Computed values

Task: estimate the HISS result for an O dangling bond (backed by two Hf) near the interface of amorphous HfO2 on monolayer WSe2 (1.0 Å into the amorphous HfO2 from interface 2) (remark: one site in one model; shallow levels aren't counted; a metastable neutral radical may be missing).
Answer: stable charge across the gap of monolayer WSe2 -1 e